First-principles data

ordered W0.125Mo0.875N (space group P3m1) by RPBE (remark: doubtful: it includes the strain energy of another functional's geometry) -> formation energy -0.20 eV/atom
ordered Hf0.75Zr0.25N (space group P-1), ordered C2/m structure with 42% unlike-atom pairs by PBE+SOC -> calculated band gap 0.00 eV
ordered AlTa0.5Nb0.5O4 (space group Cm), +1.2% (010) biaxial strain by HSE06@PBE -> calculated smallest direct gap 5.904 eV
yttrium scandium gallium nitride (YScGaN3) (space group Imm2) by BLYP -> volume 12.7 Å³/atom